r²SCAN gives an O atom (bonded to 2 In and 1 Ga; 3.65 Å from the defect) at interstitial H (charge +1; as a hydroxyl; nearest metals Ga at 2.5 Å, In at 2.6 Å, In at 2.8 Å, Zn at 2.8 Å and Ga at 2.8 Å) in InGaZnO4 in the amorphous state (remark: such values missed their lab check; a learned potential made the glass) a quadrupole coupling C_Q of ¹⁷O of 5.05 MHz and a field-gradient asymmetry η of 0.30.